Simulation summary

When Ta₂Au₂C in R3̄m, No. 166 is calculated with MACE-MPA-0 (machine-learned potential), the volume is 16 Å^3/atom.
We ran r²SCAN+rVV10 on Nb2Ni in Fmmm (Fmmm order) and found that its DOS near EF (about ±0.4 eV) is 0.823 states/eV per atom.
We ran MS1 on ordered Mg₀.₅Zn₀.₅Al₂O₄ in F4̄3m, No. 216 (at 8 GPa) and found that its volume is 9 Å^3/atom.
We ran GW (G0W0@HSE06) on GaSiO₃ in P3̄1m, No. 162 and found that its computed smallest valence-to-conduction band gap at the same k-point is 7.041 eV.